Simulation summary

Crystal; Symmetry; System; Theory; Remark; ⁶⁹Ga isotropic hyperfine coupling [MHz]; Axial hyperfine coupling constant b of ⁶⁹Ga (with A∥ = a + 2b) [MHz]
gallium nitride; -; Al_{Ga}–N_{i} pair, charge +1, spin 1, about Cs symmetry, nucleus: Ga with 4 N at 1.92 to 1.95 Å, 4.56 Å from the atom with the most spin, mean of 2 alike; DD-PBE0 on HSE06 geometries; the isotropic part lacks core polarization; 6.32; 0.97
beta-Ga2O3; C2/m; C on O's site, charge +3, spin 1/2, on the O site with 3 Ga at a mean 1.91 Å, about C1 symmetry, nucleus: Ga with 3 O at 1.81 to 1.86 Å and 1 C at 2.01 Å, 2.01 Å from the atom with the most spin; r²SCAN on HSE06 geometries; "this charge is never the stable one; the isotropic part lacks core polarization; in a test radical the isotropic part was over 25% off the all-electron value"; 32.3; 15.4
gallium arsenide; -; Ga_{As} center, charge +1, spin 3/2, about Td symmetry, nucleus: Ga with 4 Ga at 2.56 to 2.59 Å, part of the defect and with the most spin; r²SCAN on HSE06 geometries; "the ground state is unsure; the isotropic part lacks core polarization; in a test radical the isotropic part was over 25% off the all-electron value"; -154; 0.00
IGZO; P2/m; Si_{Ga}–F_{i} pair, Ga and Zn ordered in rows, charge +1, spin 1/2, about C1 symmetry, nucleus: Ga with 5 O at 1.87 to 2.13 Å, 3.58 Å from the atom with the most spin; PBEsol on HSE06 geometries; "a lower, rearranged state exists; the isotropic part lacks core polarization"; -22.5; 3.41